Computed values

When Br(Te) in tetragonal BaTe3 (barium tritelluride) in P-42_1m (site 4e at 0.2 0.7 0.5) is calculated with r2SCAN+rVV10 with HSE06 band edges, the unpaired-electron count n_unp at a net charge of +1 is 0.00, the unpaired-electron count n_unp at a net charge of 0 is 1 and the unpaired-electron count n_unp at a net charge of -1 is 0.00.